We ran DD-PBE0 on HSE06 geometries on a nearest-neighbor S_Si–Va_Si pair in elemental silicon (charge -1, spin 1/2, about Cs symmetry, nucleus: Si with 4 Si at 2.37 to 2.43 Å, 2.43 Å from the atom with the most spin, mean of 2 alike) (remark: sensitive to the k-mesh) and found that its net spin on the atom (in its Voronoi cell) is 0.064 electrons.